PBE+D3(BJ) run on ordered In₀.₅Ga₀.₅S (R3m), atomically thin sheet, 1-layer slab finished: m_e* = 0.22 m0